Relaxed structures from a DFT study of these cases:
- C on O's site with added H near the interface of amorphous SiO2 on amorphous InGaZnO4
- C on O's site near the interface of amorphous SiO2 on amorphous InGaZnO4

They can include metastable forms and reference structures, such as a clean host or a free molecule. Learned potentials proposed many of the starting structures, and made any amorphous part.

A periodic cell (CGa20HIn20O149Si35Zn20, charge +3), relaxed in r2SCAN:
246
Lattice="11 0 0 0 11 0 0 0 26.3236" pbc="T T T"
O 6.86 4.595 0.019
O 7.537 10.009 0.144
Si 9.216 10.114 0.092
O 4.662 10.33 0.07
O 6.7 1.945 0.419
O 9.691 0.553 0.525
Zn 8.855 2.196 0.519
O 4.617 3.787 0.538
Zn 0.423 5.825 0.484
O 1.47 7.546 0.458
Ga 6.206 0.214 0.663
O 2.155 2.518 0.7
O 1.996 10.42 0.772
In 5.337 5.846 0.851
O 9.526 6.099 0.968
O 6.501 7.572 1.17
O 9.866 9.052 1.179
Ga 0.727 8.848 1.669
Zn 3.054 3.872 1.908
In 8.478 7.54 1.892
O 9.084 3.357 2.063
O 1.1 4.787 2.116
In 1.909 1.037 2.167
O 6.018 10.859 2.454
Zn 4.711 9.381 2.588
O 4.359 5.41 2.667
O 2.972 8.375 2.666
Ga 10.706 3.698 2.816
O 0.109 7.642 3.11
O 0.759 10.258 3.059
O 0.402 2.056 3.242
Zn 7.869 2.535 3.234
O 6.014 2.875 3.191
O 3.098 2.555 3.417
O 3.445 10.927 3.378
Zn 1.061 6.062 3.614
Zn 3.861 6.991 3.741
O 8.209 8.589 3.664
Zn 7.47 10.35 3.681
Ga 5.656 4.578 3.758
O 7.098 5.74 3.847
Ga 2.303 9.577 3.89
In 4.935 1.272 3.982
O 8.59 0.95 4.09
O 5.209 8.308 4.309
In 10.629 0.512 4.415
O 10.354 4.656 4.423
In 10.03 8.209 4.807
O 2.478 6.308 4.917
Zn 6.913 7.501 4.899
Ga 2.426 2.334 5.158
O 6.249 10.97 5.175
In 8.428 4.99 5.33
O 4.891 4.712 5.426
O 1.324 0.948 5.627
O 7.306 3.266 5.634
O 1.964 9.161 5.584
O 9.977 10.04 5.762
O 4.127 1.909 5.877
O 8.64 7.007 5.885
Zn 5.142 9.424 5.919
In 7.715 1.139 6.141
O 1.868 3.833 6.12
Zn 0.198 4.717 6.219
Ga 3.263 5.087 6.229
O 0.214 6.876 6.177
Ga 1.905 7.604 6.528
H 10.543 2.272 6.818
Ga 5.706 3.623 6.773
O 6.246 8.091 6.978
C 9.534 1.967 7.191
O 4.038 10.259 7.201
In 1.918 10.642 7.211
O 9.45 4.878 7.349
O 3.196 6.563 7.387
Ga 4.505 0.98 7.581
O 6.147 1.887 7.554
Ga 9.911 6.813 7.565
O 6.59 5.06 7.714
Zn 9.82 10.195 7.722
O 4.048 4.064 7.756
O 7.791 10.756 7.95
Zn 5.326 6.623 8.038
Ga 7.434 8.882 8.122
O 1.624 8.705 8.182
O 9.213 8.366 8.259
O 2.836 1.386 8.401
O 9.324 2.204 8.396
O 0.298 0.092 8.514
Ga 2.7 3.229 8.639
Ga 7.969 4.295 8.654
O 0.338 6.346 8.783
O 0.884 3.472 8.917
Ga 6.955 1.042 9.253
In 2.325 7.108 9.426
O 5.146 0.48 9.529
O 4.487 7.547 9.526
Zn 0.119 1.756 9.58
O 7.094 2.972 9.738
Ga 10.868 4.846 9.661
O 6.929 8.814 9.886
O 9.012 4.988 9.993
Zn 0.859 9.602 9.955
In 4.943 9.455 10.127
O 3.523 3.111 10.384
Zn 5.391 3.732 10.512
In 3.205 1.047 10.724
O 6.19 5.572 10.728
O 3.204 5.758 10.729
O 7.699 0.48 10.849
O 3.029 10.005 10.84
O 10.301 10.194 10.93
O 1.353 8.053 11.142
O 1.203 1.329 11.188
In 8.418 9.446 11.195
Ga 4.746 6.573 11.336
O 9.888 2.308 11.374
O 0.542 4.94 11.367
Ga 7.936 5.711 11.404
Zn 2.403 4.256 11.546
In 7.863 2.351 11.818
O 8.848 7.239 11.816
Ga 10.686 0.677 12.014
O 4.857 8.342 12.099
O 5.735 2.478 12.151
In 0.261 6.848 12.441
Zn 10.545 3.766 12.561
O 7.775 4.355 12.645
In 2.728 8.919 12.753
O 3.447 1.26 12.887
O 4.604 5.591 13.116
O 7.6 9.42 13.155
Si 5.014 1.524 13.325
O 5.816 0.13 13.46
O 2.409 4.21 13.505
O 2.268 6.877 13.456
O 9.917 10.912 13.513
O 10.29 5.411 13.634
Ga 5.783 9.032 13.624
Zn 8.558 7.776 13.75
O 1.369 10.132 13.746
O 10.46 8.275 13.77
In 6.064 4.17 13.926
O 8.327 1.968 14.011
O 0.027 2.456 13.952
Si 3.172 5.62 13.96
Zn 7.777 0.119 14.103
Si 10.876 9.774 14.229
In 2.193 2.262 14.276
O 6.607 7.502 14.447
O 4.114 9.173 14.53
O 4.942 2.536 14.572
Si 9.657 2.389 14.899
Si 9.861 5.349 15.194
O 8.694 6.486 15.44
O 9.321 3.862 15.483
O 3.486 5.611 15.536
O 6.462 5.08 15.652
Si 7.038 6.549 15.705
O 10.419 9.865 15.796
O 9.945 1.422 16.145
O 0.138 5.671 16.102
Si 4.126 9.677 16.099
O 2.046 2.039 16.214
O 5.475 10.578 16.188
O 7.954 10.827 16.366
O 2.828 10.533 16.506
Si 9.587 10.938 16.669
O 4.384 3.679 17.079
Si 3.62 5.087 17.077
O 6.715 7.277 17.098
O 4.335 8.457 17.115
Si 6.557 0.185 17.216
Si 2.501 0.94 17.288
O 6.322 1.776 17.373
Si 0.611 5.536 17.639
O 2.118 4.95 17.67
Si 5.325 7.459 17.922
Si 4.99 2.506 17.993
O 4.492 6.083 18.009
O 3.844 1.361 18.106
O 9.886 10.753 18.224
O 0.587 7.035 18.25
O 1.309 0.748 18.351
O 10.579 4.589 18.452
O 6.53 10.485 18.665
Si 10.89 0.694 19.107
O 10.101 2.101 19.212
O 5.404 3.113 19.436
O 5.8 8.06 19.353
O 2.614 8.152 19.567
Si 10.336 3.61 19.719
Si 1.172 7.421 19.697
Si 5.911 9.605 19.882
O 4.381 9.983 20.27
O 3.127 4.009 20.386
O 1.372 6.056 20.529
O 0.184 8.43 20.486
O 0.13 0.069 20.564
O 0.652 3.545 20.641
Si 4.703 3.877 20.667
O 9.104 4.146 20.651
Si 3.337 8.883 20.827
O 5.239 5.396 20.87
Si 1.783 4.593 21.045
O 6.761 9.819 21.228
Si 0.599 9.746 21.352
O 4.028 7.714 21.735
O 2.192 9.674 21.651
O 4.932 3.048 22.035
Si 4.983 6.453 22.066
Si 8.806 4.007 22.234
O 6.447 7.006 22.43
O 7.524 3.074 22.49
O 1.92 4.72 22.647
O 10.869 9.758 22.777
Si 6.769 10.41 22.753
O 6.086 0.871 22.854
O 8.877 8.058 22.871
Si 6.104 2.468 22.973
O 10.148 3.46 22.954
O 8.51 5.434 23.022
O 8.351 10.634 23.09
Si 7.82 6.907 23.223
O 4.343 5.621 23.339
Si 9.435 9.489 23.416
O 6.067 9.428 23.811
Si 2.896 5.073 23.863
O 5.787 2.926 24.506
Si 10.53 3.46 24.523
O 2.288 6.334 24.718
O 0.687 2.375 24.821
O 2.94 3.709 24.764
O 7.526 6.947 24.841
O 2.774 9.105 25.021
O 9.664 9.464 25.014
O 2.923 0.927 25.102
O 10.849 4.95 25.141
O 9.08 3.191 25.253
Si 2.208 2.388 25.395
In 8.678 5.291 25.6
Si 2.691 7.596 25.648
In 6.118 8.483 25.577
Si 3.073 10.482 25.856
Si 5.938 3.256 26.071
O 4.247 7.308 26.119

A periodic cell (CGa20HIn20O149Si35Zn20, charge +3), relaxed in r2SCAN:
246
Lattice="11 0 0 0 11 0 0 0 26.3236" pbc="T T T"
O 6.826 4.603 0.006
Si 9.254 10.135 0.093
O 4.631 10.325 0.089
O 7.562 10.034 0.182
O 6.673 1.953 0.419
Zn 8.818 2.169 0.441
O 9.736 0.574 0.533
Zn 0.401 5.83 0.5
O 1.469 7.52 0.461
O 4.59 3.794 0.566
Ga 6.181 0.213 0.652
O 2.076 2.567 0.709
O 1.97 10.437 0.8
In 5.322 5.856 0.879
O 9.503 6.077 0.978
O 6.536 7.549 1.134
O 9.921 9.061 1.151
Ga 0.786 8.781 1.757
Zn 2.952 3.938 1.921
In 8.522 7.593 1.854
O 9.038 3.349 1.982
In 1.789 1.063 2.139
O 1.023 4.831 2.171
O 5.896 10.904 2.44
Zn 4.529 9.46 2.59
O 4.237 5.464 2.658
O 2.699 8.459 2.71
Ga 10.627 3.724 2.757
Zn 7.771 2.587 3.123
O 10.938 7.621 3.116
O 0.638 10.297 3.135
O 5.929 2.927 3.208
O 0.368 2.123 3.317
O 3.04 2.605 3.429
O 3.336 10.997 3.375
O 8.087 8.654 3.595
Zn 7.364 10.407 3.628
Zn 3.631 7.029 3.714
Ga 5.507 4.617 3.775
O 6.93 5.79 3.83
Zn 0.761 6.025 3.832
O 8.471 1.006 3.996
In 4.878 1.304 3.973
Ga 2.179 9.706 3.993
O 5.015 8.354 4.267
In 10.495 0.599 4.443
O 10.236 4.641 4.412
Zn 6.77 7.587 4.802
In 9.874 8.344 4.778
O 2.339 6.252 4.943
Ga 2.37 2.222 5.106
O 6.145 10.975 5.16
In 8.284 5.109 5.306
O 4.732 4.669 5.439
O 1.246 0.903 5.674
O 7.209 3.364 5.679
O 2.257 9.219 5.691
O 8.509 7.097 5.814
O 9.836 10.151 5.775
O 4.002 1.806 5.9
Zn 4.989 9.451 5.935
In 7.617 1.142 6.103
Zn 10.525 3.614 6.065
O 1.611 3.759 6.096
O 0.113 7.226 6.11
Ga 3.124 5.12 6.249
Ga 1.826 7.672 6.571
Ga 5.627 3.674 6.803
C 9.408 2.186 6.934
O 6.178 8.149 6.941
H 1.494 3.441 7.018
O 9.277 4.984 7.334
In 1.941 10.681 7.315
O 3.144 6.609 7.383
O 4.081 10.25 7.418
Ga 9.919 6.825 7.481
O 6.065 1.942 7.567
Ga 4.473 1.007 7.673
O 3.835 4.024 7.692
Zn 9.806 10.233 7.738
O 6.418 5.091 7.802
O 7.755 10.794 7.933
Zn 5.267 6.708 8.002
Ga 7.411 8.905 8.075
O 9.299 2.244 8.183
O 9.19 8.38 8.222
O 1.607 8.751 8.243
O 2.826 1.392 8.544
O 0.276 0.144 8.57
Ga 7.919 4.39 8.629
O 0.369 6.335 8.685
Ga 2.763 3.22 8.895
O 0.903 3.444 8.899
Ga 6.971 1.065 9.245
In 2.323 7.089 9.433
Zn 10.874 1.801 9.468
O 4.469 7.568 9.537
O 5.176 0.541 9.637
Ga 10.881 4.878 9.617
O 7.15 2.991 9.714
O 6.931 8.855 9.854
O 9.036 4.992 9.971
Zn 0.956 9.607 10.011
In 4.915 9.49 10.065
O 3.618 3.108 10.535
Zn 5.501 3.742 10.635
O 3.261 5.71 10.674
O 7.831 0.499 10.78
O 6.25 5.603 10.777
O 2.966 10.04 10.833
In 3.267 1.059 10.919
O 10.43 10.242 10.985
In 8.497 9.462 11.112
O 10.008 2.283 11.225
O 1.407 8.018 11.164
O 0.558 4.96 11.327
Ga 4.77 6.582 11.344
Ga 8.017 5.74 11.394
Zn 2.425 4.31 11.628
In 7.967 2.343 11.779
O 8.964 7.253 11.781
O 1.415 1.562 11.866
Ga 10.783 0.72 12.063
O 4.869 8.375 12.075
O 5.864 2.428 12.158
Zn 10.569 3.8 12.531
In 0.291 6.854 12.461
O 7.9 4.348 12.604
In 2.771 8.893 12.794
O 3.7 1.143 13.001
O 7.694 9.394 13.049
O 4.652 5.552 13.105
Si 5.23 1.5 13.414
O 2.318 6.823 13.435
O 5.995 0.078 13.52
O 2.467 4.145 13.542
O 9.97 10.941 13.538
O 10.309 5.436 13.64
Ga 5.845 9.082 13.586
Zn 8.622 7.802 13.722
O 10.53 8.3 13.798
O 1.422 10.163 13.772
In 6.212 4.184 13.941
In 2.033 2.036 13.984
O 8.311 1.978 13.968
O 10.907 2.54 13.952
Si 3.22 5.563 13.97
Zn 7.916 0.068 14.09
Si 10.927 9.799 14.258
O 6.657 7.592 14.454
O 4.155 9.173 14.512
O 5.3 2.5 14.648
Si 9.577 2.451 14.909
Si 9.863 5.379 15.197
O 8.732 6.558 15.431
O 9.223 3.926 15.479
O 3.526 5.644 15.541
O 6.489 5.172 15.641
Si 7.075 6.633 15.708
O 10.454 9.918 15.815
O 2.147 1.96 15.957
O 9.878 1.473 16.147
O 0.15 5.646 16.1
Si 4.134 9.655 16.091
O 5.462 10.581 16.206
O 7.957 10.806 16.364
O 2.812 10.467 16.502
Si 9.582 10.973 16.676
O 4.42 3.688 17.048
Si 2.5 0.948 17.142
Si 3.654 5.09 17.068
O 6.754 7.329 17.116
O 4.349 8.429 17.099
Si 6.558 0.174 17.219
O 6.337 1.762 17.401
Si 0.637 5.53 17.633
O 2.147 4.954 17.663
Si 5.346 7.458 17.927
O 3.813 1.374 18.012
Si 4.981 2.496 17.963
O 4.535 6.071 18.014
O 1.264 0.864 18.178
O 0.599 7.034 18.235
O 9.883 10.783 18.229
O 10.6 4.592 18.45
O 6.536 10.468 18.668
Si 10.924 0.739 19.055
O 10.097 2.116 19.222
O 5.355 3.088 19.427
O 5.796 8.055 19.368
O 2.614 8.143 19.565
Si 10.338 3.624 19.72
Si 1.159 7.436 19.687
Si 5.907 9.603 19.888
O 4.375 9.977 20.273
O 3.122 4.079 20.383
O 0.175 8.469 20.449
O 0.271 0.108 20.487
O 0.651 3.56 20.647
O 9.092 4.159 20.634
O 1.324 6.084 20.551
Si 4.692 3.883 20.657
Si 3.341 8.865 20.827
O 5.286 5.381 20.877
Si 1.768 4.623 21.05
O 6.744 9.823 21.243
Si 0.62 9.774 21.317
O 4.033 7.69 21.726
O 2.197 9.637 21.672
O 4.899 3.049 22.028
Si 5.002 6.442 22.063
Si 8.788 4.028 22.216
O 6.448 7.03 22.443
O 7.492 3.116 22.492
O 1.914 4.728 22.653
O 10.842 9.837 22.716
Si 6.754 10.432 22.76
O 6.067 0.891 22.85
O 10.133 3.476 22.932
O 8.88 8.1 22.855
Si 6.077 2.488 22.969
O 8.523 5.465 22.99
O 8.333 10.673 23.085
Si 7.839 6.934 23.208
O 4.354 5.609 23.334
Si 9.431 9.538 23.391
O 6.063 9.463 23.841
Si 2.899 5.084 23.86
O 5.75 2.93 24.509
Si 10.514 3.48 24.5
O 2.299 6.356 24.696
O 0.667 2.389 24.798
O 2.924 3.728 24.778
O 7.559 6.966 24.828
O 2.74 9.121 25.044
O 9.67 9.517 24.989
O 2.9 0.952 25.143
O 10.833 4.957 25.144
O 9.054 3.205 25.213
Si 2.175 2.415 25.401
In 8.654 5.293 25.605
In 6.138 8.474 25.579
Si 2.682 7.601 25.651
Si 3.044 10.495 25.878
Si 5.898 3.268 26.073
O 4.236 7.328 26.145

A periodic cell (CGa20HIn20O149Si35Zn20, charge +3), relaxed in r2SCAN:
246
Lattice="11 0 0 0 11 0 0 0 26.3236" pbc="T T T"
Si 9.247 10.142 0.149
O 7.556 9.996 0.2
O 4.619 10.28 0.179
O 6.669 1.929 0.397
Zn 0.415 5.777 0.537
O 1.482 7.472 0.459
Zn 8.778 2.211 0.62
O 4.603 3.779 0.558
Ga 6.2 0.199 0.663
O 9.659 0.576 0.672
O 2.115 2.548 0.715
O 1.93 10.416 0.798
In 5.346 5.825 0.857
O 9.51 6.032 0.986
O 6.554 7.516 1.157
O 9.937 9.037 1.161
Ga 0.812 8.736 1.765
Zn 2.978 3.906 1.943
In 8.553 7.56 1.871
In 1.801 1.049 2.144
O 8.996 3.333 2.193
O 1.041 4.788 2.207
Zn 4.576 9.437 2.518
O 5.959 10.917 2.455
O 4.283 5.44 2.652
O 2.7 8.43 2.687
Ga 10.643 3.709 2.859
O 10.937 7.559 3.096
O 5.952 2.911 3.225
O 0.659 10.219 3.183
O 0.342 2.055 3.281
O 3.375 10.954 3.277
O 3.038 2.559 3.435
Zn 7.817 2.654 3.49
O 8.126 8.651 3.607
Zn 3.688 7.024 3.666
Zn 7.35 10.375 3.679
Ga 5.556 4.613 3.765
In 4.852 1.292 3.919
O 7.009 5.743 3.916
Zn 0.823 6.006 3.855
Ga 2.248 9.688 3.982
O 5.069 8.333 4.201
O 8.491 0.965 4.282
In 10.566 0.547 4.462
O 10.342 4.633 4.516
Zn 6.806 7.56 4.823
In 9.924 8.338 4.759
O 2.404 6.335 4.939
Ga 2.403 2.304 5.178
O 6.054 10.902 5.152
O 4.785 4.657 5.431
In 8.399 5.092 5.382
O 1.336 0.867 5.631
O 7.358 3.236 5.627
O 2.533 9.233 5.689
O 8.575 7.116 5.838
O 9.969 10.108 5.835
O 4.061 1.781 5.89
Zn 4.888 9.383 5.919
In 7.449 1.085 6.149
O 1.805 3.796 6.096
O 0.189 7.291 6.122
Ga 3.144 5.094 6.23
Zn 10.902 3.876 6.334
Ga 1.931 7.68 6.509
Ga 5.667 3.68 6.781
H 10.093 1.279 6.907
O 6.175 8.111 6.892
C 9.884 2.352 7.108
O 9.429 5.058 7.341
In 1.952 10.688 7.305
O 3.155 6.576 7.388
Ga 9.971 6.894 7.479
O 6.086 1.962 7.557
O 4.179 10.222 7.556
Ga 4.467 1.04 7.651
O 6.602 5.056 7.682
O 3.988 4.078 7.756
Zn 9.874 10.171 7.802
O 7.795 10.863 7.864
O 8.968 2.478 7.959
Zn 5.329 6.615 8.006
Ga 7.406 8.921 7.99
O 1.63 8.784 8.204
O 9.166 8.396 8.253
O 2.788 1.423 8.428
O 0.284 0.178 8.576
Ga 8.039 4.25 8.572
Ga 2.661 3.264 8.68
O 0.359 6.405 8.745
O 0.823 3.486 8.935
Ga 6.939 1.1 9.286
In 2.313 7.117 9.41
O 4.48 7.542 9.48
O 5.129 0.648 9.617
Ga 10.854 4.934 9.647
Zn 0.189 1.771 9.694
O 7.086 2.998 9.745
O 6.843 8.979 9.733
In 4.796 9.54 9.767
O 9.014 4.951 9.979
Zn 0.934 9.658 10.04
O 3.496 3.15 10.406
Zn 5.388 3.759 10.524
O 6.172 5.603 10.708
O 3.209 5.794 10.73
O 7.766 0.509 10.81
In 3.244 1.097 10.829
O 2.975 10.058 10.754
O 10.303 10.18 10.943
In 8.374 9.438 11.091
O 1.386 8.053 11.158
O 1.234 1.359 11.329
O 9.902 2.304 11.319
Ga 7.928 5.719 11.346
Ga 4.75 6.639 11.311
O 0.538 4.978 11.354
Zn 2.405 4.315 11.571
O 8.808 7.268 11.741
In 7.865 2.376 11.801
Ga 10.663 0.664 12.031
O 4.823 8.394 12.05
O 5.734 2.482 12.143
Zn 10.519 3.793 12.525
In 0.305 6.861 12.474
O 7.794 4.378 12.614
In 2.765 8.925 12.732
O 3.489 1.271 12.962
O 4.615 5.608 13.106
O 7.602 9.44 13.064
Si 5.066 1.553 13.369
O 5.85 0.147 13.482
O 2.422 4.219 13.516
O 2.282 6.885 13.474
O 9.916 10.921 13.541
O 10.289 5.428 13.628
Ga 5.784 9.07 13.554
Zn 8.543 7.796 13.677
O 1.369 10.12 13.713
O 10.445 8.28 13.762
O 10.993 2.49 13.93
In 6.099 4.217 13.921
O 8.325 1.98 13.977
Si 3.195 5.629 13.966
Zn 7.805 0.11 14.075
In 2.125 2.257 14.242
Si 10.883 9.77 14.228
O 6.625 7.553 14.412
O 4.131 9.194 14.509
O 5.063 2.564 14.607
Si 9.632 2.413 14.888
Si 9.851 5.372 15.189
O 8.7 6.525 15.423
O 9.289 3.886 15.465
O 3.506 5.626 15.539
O 6.465 5.141 15.644
Si 7.046 6.608 15.683
O 10.449 9.877 15.799
O 9.936 1.439 16.126
O 0.127 5.665 16.108
Si 4.134 9.688 16.081
O 2.066 2.061 16.188
O 5.485 10.58 16.198
O 7.966 10.823 16.364
O 2.836 10.553 16.473
Si 9.598 10.949 16.66
O 4.401 3.691 17.078
Si 3.636 5.097 17.077
O 6.714 7.341 17.071
O 4.315 8.466 17.104
Si 6.571 0.185 17.22
Si 2.515 0.958 17.261
O 6.341 1.778 17.373
Si 0.616 5.537 17.642
O 2.129 4.965 17.663
Si 5.324 7.482 17.906
Si 5.007 2.512 17.983
O 4.513 6.095 18.003
O 3.855 1.373 18.086
O 9.901 10.765 18.214
O 1.32 0.766 18.322
O 0.585 7.035 18.257
O 10.596 4.585 18.466
O 6.54 10.496 18.677
Si 10.912 0.699 19.096
O 10.115 2.099 19.217
O 5.801 8.069 19.341
O 5.419 3.117 19.428
O 2.618 8.13 19.582
Si 10.356 3.603 19.733
Si 1.165 7.417 19.707
Si 5.909 9.609 19.884
O 4.375 9.978 20.266
O 3.147 4.055 20.353
O 0.173 0.069 20.546
O 1.344 6.052 20.545
O 0.184 8.434 20.493
O 0.675 3.529 20.65
Si 4.719 3.89 20.653
O 9.125 4.131 20.673
Si 3.347 8.868 20.834
O 5.285 5.396 20.877
Si 1.798 4.594 21.039
O 6.74 9.8 21.247
Si 0.613 9.749 21.355
O 4.056 7.705 21.74
O 2.203 9.652 21.667
O 4.917 3.046 22.017
Si 5.017 6.448 22.075
Si 8.812 4.002 22.253
O 7.503 3.106 22.513
O 6.474 7.017 22.452
O 1.957 4.698 22.638
O 6.077 0.877 22.835
O 10.875 9.793 22.774
Si 6.766 10.417 22.762
O 8.901 8.088 22.918
Si 6.083 2.473 22.966
O 10.129 3.426 22.995
O 8.55 5.447 23.023
O 8.35 10.66 23.065
Si 7.856 6.917 23.235
O 4.377 5.602 23.34
Si 9.446 9.54 23.43
Si 2.923 5.058 23.857
O 6.085 9.464 23.866
O 5.737 2.911 24.498
Si 10.531 3.419 24.562
O 2.318 6.329 24.687
O 0.7 2.335 24.82
O 2.945 3.698 24.77
O 7.56 6.938 24.851
O 9.68 9.59 25.025
O 2.757 9.093 25.064
O 2.943 0.919 25.169
O 10.865 4.91 25.169
O 9.098 3.149 25.322
Si 2.211 2.385 25.412
In 8.68 5.261 25.601
In 6.16 8.452 25.597
Si 2.695 7.566 25.655
Si 3.042 10.462 25.911
Si 5.905 3.243 26.062
O 4.254 7.301 26.144
O 6.845 4.571 26.309

A periodic cell (CGa20HIn20O149Si35Zn20, charge +4, net moment 1 μB), relaxed in r2SCAN:
246
Lattice="11 0 0 0 11 0 0 0 26.3236" pbc="T T T"
O 6.854 4.544 0.04
O 7.549 9.988 0.231
Si 9.242 10.122 0.156
O 4.568 10.275 0.247
O 6.67 1.907 0.411
Zn 0.426 5.763 0.496
O 1.486 7.459 0.495
O 9.685 0.558 0.645
Zn 8.795 2.181 0.57
O 4.595 3.758 0.562
Ga 6.176 0.181 0.668
O 2.079 2.528 0.721
In 5.344 5.812 0.839
O 1.894 10.391 0.831
O 9.536 6.022 1.007
O 6.581 7.482 1.14
O 9.928 9.031 1.187
Ga 0.793 8.743 1.773
Zn 2.995 3.88 1.92
In 8.562 7.534 1.899
O 9.047 3.32 2.143
In 1.788 1.04 2.16
O 1.051 4.767 2.179
Zn 4.522 9.471 2.487
O 5.922 10.925 2.467
O 4.295 5.435 2.64
O 2.675 8.436 2.723
Ga 10.672 3.677 2.85
O 10.916 7.588 3.141
O 5.963 2.92 3.234
O 0.632 10.223 3.232
O 3.354 10.969 3.331
O 0.392 2.061 3.37
O 3.057 2.566 3.436
Zn 7.82 2.632 3.387
Zn 3.723 7.027 3.607
O 8.104 8.639 3.618
Zn 7.344 10.371 3.64
Ga 5.579 4.626 3.747
Zn 0.793 5.997 3.755
In 4.88 1.294 3.947
O 7.021 5.774 3.876
Ga 2.228 9.702 4.01
O 8.474 0.957 4.131
O 5.056 8.349 4.206
In 10.515 0.552 4.496
O 10.384 4.605 4.526
Zn 6.804 7.565 4.817
In 9.896 8.434 4.791
O 2.42 6.225 4.859
Ga 2.37 2.271 5.145
O 6.127 10.931 5.183
In 8.442 5.102 5.305
O 4.828 4.657 5.428
O 7.42 3.296 5.624
O 1.309 0.844 5.678
O 2.505 9.181 5.716
O 8.609 7.091 5.832
O 4.021 1.746 5.877
Zn 4.968 9.427 5.904
O 9.791 10.192 5.907
In 7.651 1.02 6.138
O 0.184 7.366 6.126
O 1.813 3.739 6.162
Ga 3.193 5.025 6.245
Ga 1.97 7.501 6.218
Zn 10.914 3.929 6.404
Ga 5.781 3.699 6.748
O 6.196 8.142 6.893
C 9.483 2.38 6.977
H 0.104 1.029 7.205
In 2.056 10.645 7.297
O 9.445 5.034 7.376
O 3.072 6.578 7.358
Ga 9.939 6.92 7.445
O 6.16 1.982 7.488
O 4.226 10.258 7.543
Ga 4.521 1.099 7.624
O 6.593 5.136 7.684
O 4.042 4.082 7.754
Zn 5.332 6.671 8.006
Ga 7.392 8.973 8.021
O 7.783 10.898 7.986
O 0.109 0.624 8.09
O 9.112 2.515 8.12
O 9.108 8.365 8.238
Zn 9.874 10.134 8.195
O 2.796 1.445 8.408
O 1.495 9.108 8.52
Ga 2.647 3.304 8.613
Ga 7.976 4.416 8.665
O 0.326 6.521 8.743
O 0.81 3.639 8.835
Ga 6.958 1.143 9.308
In 2.248 7.275 9.366
O 4.431 7.615 9.427
Zn 0.101 1.991 9.543
O 5.133 0.75 9.582
O 7.096 3.057 9.741
Ga 10.838 5.058 9.653
In 4.81 9.615 9.733
O 6.8 9.021 9.764
O 8.993 5.096 10.029
Zn 1.014 9.791 10.314
O 3.41 3.202 10.375
O 10.024 10.214 10.388
Zn 5.341 3.781 10.48
In 3.179 1.135 10.738
O 6.128 5.62 10.65
O 3.131 5.896 10.686
O 1.07 0.848 10.812
O 7.722 0.602 10.923
O 3.176 10.097 10.921
O 9.922 2.394 11.233
Ga 4.707 6.668 11.228
In 8.215 9.478 11.239
O 0.547 5.006 11.347
O 1.424 8.13 11.253
Ga 7.846 5.799 11.397
Zn 2.445 4.401 11.586
Ga 10.411 0.616 11.655
O 8.573 7.397 11.803
In 7.838 2.471 11.866
O 4.868 8.309 12.101
O 5.679 2.693 12.172
Zn 10.585 3.811 12.546
In 0.458 6.844 12.56
O 7.755 4.451 12.654
O 3.321 1.476 12.829
In 2.861 8.99 12.796
O 4.574 5.633 13.086
O 9.921 10.793 13.167
Si 4.895 1.721 13.297
O 7.492 9.485 13.29
O 5.709 0.373 13.469
O 2.326 4.362 13.536
O 10.287 5.463 13.614
O 2.334 6.99 13.586
Ga 5.802 8.771 13.645
O 10.459 8.27 13.69
O 1.411 10.111 13.724
Zn 8.58 7.805 13.765
O 8.399 1.927 13.944
O 0.064 2.512 13.915
In 6.014 4.304 13.936
Si 3.206 5.693 14.012
Si 10.882 9.797 14.066
Zn 7.495 0.216 14.226
In 2.24 2.45 14.404
O 6.674 7.293 14.396
O 4.709 2.743 14.536
O 4.223 9.158 14.569
Si 9.698 2.412 14.85
Si 9.905 5.355 15.192
O 9.324 3.876 15.424
O 8.773 6.501 15.512
O 3.591 5.622 15.566
O 10.339 9.94 15.596
O 6.579 4.988 15.725
Si 7.124 6.471 15.752
O 9.99 1.458 16.099
O 0.21 5.614 16.08
Si 4.197 9.709 16.128
O 5.537 10.615 16.221
O 2.015 2.064 16.303
O 7.966 10.901 16.378
O 2.89 10.573 16.468
Si 9.612 10.971 16.593
O 4.414 3.693 17.126
Si 3.672 5.108 17.122
O 6.74 7.296 17.068
O 4.383 8.497 17.159
Si 6.593 0.223 17.278
Si 2.543 0.94 17.319
O 6.362 1.814 17.409
Si 0.637 5.514 17.641
O 2.164 4.984 17.682
Si 5.376 7.482 17.94
Si 5.024 2.523 18.038
O 4.549 6.107 18.039
O 3.895 1.361 18.12
O 9.978 10.708 18.12
O 0.557 7.01 18.256
O 1.391 0.675 18.405
O 10.621 4.535 18.432
O 6.559 10.516 18.72
Si 10.929 0.637 19.077
O 10.145 2.048 19.153
O 5.878 8.067 19.362
O 5.433 3.12 19.481
O 2.591 8.101 19.579
Si 10.37 3.547 19.695
Si 1.139 7.386 19.712
Si 5.919 9.606 19.914
O 4.366 9.944 20.241
O 3.145 4.048 20.373
O 0.086 0.014 20.543
O 1.316 6.013 20.536
O 0.161 8.39 20.514
O 0.677 3.484 20.632
O 9.122 4.059 20.617
Si 4.711 3.893 20.695
Si 3.321 8.855 20.822
O 5.278 5.399 20.908
Si 1.779 4.564 21.046
O 6.718 9.804 21.291
Si 0.58 9.718 21.36
O 2.178 9.657 21.64
O 4.026 7.702 21.742
O 4.895 3.05 22.059
Si 4.989 6.453 22.099
Si 8.802 3.981 22.2
O 7.493 3.092 22.487
O 6.433 7.038 22.497
O 1.926 4.682 22.648
O 10.866 9.768 22.794
Si 6.757 10.423 22.802
O 6.065 0.88 22.865
O 8.539 5.443 22.917
O 8.873 8.085 22.902
Si 6.082 2.475 22.98
O 10.118 3.419 22.961
O 8.343 10.655 23.103
Si 7.852 6.889 23.206
O 4.341 5.602 23.357
Si 9.431 9.518 23.441
Si 2.894 5.039 23.869
O 6.063 9.491 23.919
O 5.759 2.924 24.515
Si 10.508 3.412 24.527
O 2.294 6.3 24.727
O 0.671 2.327 24.812
O 2.923 3.675 24.78
O 7.582 6.882 24.833
O 9.652 9.528 25.041
O 10.839 4.901 25.147
O 2.732 9.077 25.087
O 2.903 0.893 25.188
O 9.07 3.144 25.285
Si 2.178 2.365 25.413
In 8.68 5.243 25.636
In 6.208 8.411 25.592
Si 2.689 7.548 25.675
Si 3.009 10.443 25.936
Si 5.91 3.225 26.081
O 4.253 7.295 26.152
